Calculated properties

Task: estimate the PBEsol on HSE06 geometries result for F on O's site next to interstitial F in bixbyite In2O3 [Ia-3] (charge +1, spin 1/2, about C1 symmetry, nucleus: In with 6 O at 2.09 to 2.22 Å, 2.09 Å from the atom with the most spin) (remark: the isotropic part lacks core polarization).
Answer: ¹¹⁵In isotropic hyperfine constant -160 MHz and ¹¹⁵In dipolar hyperfine coupling T (A∥ = A_iso + 2T) 4.32 MHz